Simulation summary

Calculations on a tetragonal BaCuAgSb2(100) slab in P4/nmm (BaCuAgSb2-terminated, with BaCuAgSb2 beneath) with r2SCAN+rVV10 yield a direction-averaged surface stress (tensile positive) of 1.4 N/m.

Calculations on V_O in M'-type yttrium orthotantalate (on the 4g position, fractional coordinates 0.27, 0.44, 0.99) with r2SCAN with HSE06 band edges yield a PL FWHM (300 K, hole capture, initial charge +1) of 0.73 eV.